According to HSE06 hybrid DFT, GeSi in P4/nmm (on the lattice of PdSi) has a density of states within about 0.4 eV of the Fermi level of 0.338 states/eV per atom.

According to r2SCAN meta-GGA, Hf₃Pt₂ in No. 12 has a density of states within about 0.4 eV of the Fermi level of 0.864 states/eV per atom.

According to MS-B86bl, In₃Al₃P₅Bi in No. 156 has a density of states within about 0.4 eV of the Fermi level of 0.148 states/eV per atom.

According to AM05, NbW2Mo9 in Immm (-0.75% biaxial strain in the (010) plane) has a density of states within about 0.4 eV of the Fermi level of 0.576 states/eV per atom.

According to HSE06 hybrid DFT, GdLuCo₂Si₂ in No. 74 has a density of states within about 0.4 eV of the Fermi level of 0.316 states/eV per atom, a spin polarisation near the Fermi level of 21.89 % and a largest spin moment on one atom of 7.204 μB.

At the r2SCAN meta-GGA level, Hf₂Mo₃VC₆ in No. 156 shows a density of states within about 0.4 eV of the Fermi level of 0.428 states/eV per atom.

At the r2SCAN+SOC level, Hg₃Ga₃SbAs₂Te₃ in No. 8 shows a density of states within about 0.4 eV of the Fermi level of 0.055 states/eV per atom.

At the optB86b-vdW level, CaMgRh2N2 in P4/mmm shows a density of states within about 0.4 eV of the Fermi level of 0.505 states/eV per atom.